PBEsol ΔSCF on r2SCAN+rVV10 geometries run on Si(100)-(2×1), with one OH and one H on each dimer, and every OH on the same side of the row, surface Si atom (bonded to O and 2 Si, and to F of the adsorbate; 1.5 Å below the adsorbate-free surface's top heavy atom) beside reacted hexafluorobutadiene (split into C4F5 (on Si) and F (on Si)), coverage 0.85 per nm² (remark: its lab check passed, but had no case like this; other products may be lower) finished: Si 2p3/2 core-electron binding energy (CEBE) from the adsorbate-free substrate's vacuum level on a scale anchored to one measured line = 105.47 eV, Si 2p3/2 binding energy shift relative to the substrate peak = 1.76 eV
HSE06 ΔSCF on r2SCAN+rVV10 geometries run on amorphous SiO2 with 4.1 OH per nm², Si atom (in a molecule with no bond to the surface; bonded to 3 O and C) of intact adsorbed SiPh(OMe)3, coverage 0.69 per nm² (remark: its lab check passed, but had no case like this; one small patch, and a learned potential made the glass; the surface is metastable, as it has a lower form) finished: Si 2p3/2 core-electron binding energy (CEBE) from the adsorbate-free substrate's vacuum level on a scale anchored to one measured line = 107.57 eV, Si 2p3/2 binding energy shift relative to the substrate peak = -1.34 eV